Computed values

| Crystal | Space group | System | Method | Remark | Result |
|---|---|---|---|---|---|
| TaPd<sub>2</sub> | Immm, no. 71 | Pb<sub>Ta</sub>, 1 in 9 | DFT-LDA | doubtful: it includes the strain energy of another functional's geometry | energy of substitution 1.94 eV |
| Au<sub>8</sub>Sn | I4/mmm, no. 139 | - | DFT-LDA | doubtful: it includes the strain energy of another functional's geometry | heat of formation 0.00 eV per atom |
| HgPF<sub>6</sub>Br | P1, no. 1 | free-standing 2D crystal, 1 layer | HSE06+D3 | - | energy of cleavage 0.33 J/m2 |
| Mg2Zn2S3Te | Cm | (010) surface, 4.0 Å film | HSE06 hybrid DFT | - | average nearest-neighbor distance ⟨d<sub>NN</sub>⟩ 2.328 Å; film thickness (nucleus to nucleus) 3.417 Å; minimum interatomic distance 2.254 Å |
| Pd2AgSb | Fm-3m | (110) surface, 4.6 Å film | AM05 | - | work function 4.28 eV |
| Heusler TiCo<sub>2</sub>Al | Fm-3m, no. 225 | Pb<sub>Al</sub>, 1 in 8 | GGA-PBEsol | - | density of states within about 0.4 eV of the Fermi energy 0.571 states/eV per atom; spin polarization near E<sub>F</sub> 34.94 %; net spin magnetisation per cell 8.854 Bohr magnetons; maximum spin magnetic moment on a single atom 0.743 Bohr magnetons |
| La<sub>2</sub>NiAg | P2<sub>1</sub>/m, no. 11 | V<sub>Ag</sub><sup>0</sup>, 32-atom cell | vdW-DF2 | - | density of states within about 0.4 eV of the Fermi energy 0.982 states/eV per atom |
| CaGe2O5 | Pbam | Cd substituting for Ge (5-fold site), 1 in 8 | HSE06 hybrid DFT | doubtful | energy of substitution 6.25 eV |
| Cd<sub>3</sub>Hg<sub>3</sub>S<sub>5</sub>Te | Cm, no. 8 | Te<sub>S</sub><sup>0</sup> (site 3 of 3), 36-atom cell, from the pure elements | r2SCAN meta-GGA | doubtful: it includes the strain energy of another functional's geometry | formation energy E<sub>f</sub> 0.59 eV |
| FeIr<sub>6</sub>Ga<sub>5</sub> | C2/m, no. 12 | Si<sub>Ga</sub> (site 3 of 3), 1 in 10 | GGA-PBEsol | - | density of states within about 0.4 eV of the Fermi energy 0.676 states/eV per atom; spin polarization near E<sub>F</sub> -40.14 %; net spin magnetisation per cell 7.757 Bohr magnetons; maximum spin magnetic moment on a single atom 3.058 Bohr magnetons |
| LaCo<sub>3</sub>Ga<sub>2</sub> | P6/mmm, no. 191 | In<sub>Ga</sub>, 1 in 12 | SevenNet-l3i5 (machine-learned potential) | - | energy of substitution 0.99 eV |
| YScN2 | C2/m | neutral Y vacancy (site 1 of 2), 32-atom cell | r2SCAN meta-GGA | - | calculated largest gap near E<sub>F</sub> 1.071 eV; calculated gap between the highest occupied and lowest unoccupied levels 0.000 eV |